Computed values

O-deficient site (V_O) with 2 H added, close to the monoclinic HfO2(001)/a-SiO2 interface, m-HfO2 side of interface 1, defect-interface separation 1.5 Å by DFT (r2SCAN) (remark: one site in one model; a metastable level in HSE06; the passivant doesn't stay bonded at the defect; its depth differs with its charge; the same calculation in HSE06 missed its lab check) -> ε(+3/+2) − E_VBM (monoclinic HfO2) 0.53 eV